Computed values

Q: What does HSE06 give for a neutral Hf vacancy (V_{Hf}) in HfNiAuAl in P-3m1 (supercell of 32 atoms)?
A: The density of states within about 0.4 eV of the Fermi level is 0.312 states/eV per atom.

Task: estimate the WC result for a neutral Se vacancy (next to 3 Ba and 3 La) in BaLa2Se3 in P-3m1 (24-atom cell).
Answer: density of states within about 0.4 eV of the Fermi level 0.541 states/eV per atom

Task: estimate the mBEEF result for KIO2F2 in Pca21.
Answer: calculated band gap 4.90 eV

Task: estimate the PBEsol+DMFT result for Fe4Ni in R-3m.
Answer: largest lasting moment of a d shell in the paramagnet 1.850 μB, largest instantaneous moment of a d shell 2.420 μB and mass enhancement of the quasiparticles 3.893

Q: What does optB86b-vdW give for Ta2Pt2SiGe in Pm (remark: doubtful: it includes the strain energy of another functional's geometry)?
A: The energy of mixing from TaPtGe and TaPtSi in the P21/m structure is 8.503 meV/atom.

Q: What does HSE06 give for the (110) surface of TiPdNiAl in F-43m (8.5 Å film)?
A: The work function is 4.18 eV.

Task: estimate the PBEsol result for a slab model of the (110) surface of Ti2CO (≈8 Å thick, Ti → V substitution at the outermost Ti sites).
Answer: mean distance to the nearest neighbour 1.975 Å, height between the outermost atoms 6.082 Å and distance from a replaced site to the nearest atom of the rest of the film 1.960 Å

Q: What does HSE06 give for YPd5Sn in P4/mmm?
A: The density of states within about 0.4 eV of the Fermi level is 0.166 states/eV per atom, the shear modulus (Hill average) is 48.37 GPa, the Young's modulus (Hill average) is 129.2 GPa, the elastic constant C11 is 171.5 GPa, the elastic constant C12 is 105.5 GPa and the elastic constant C13 is 111.7 GPa.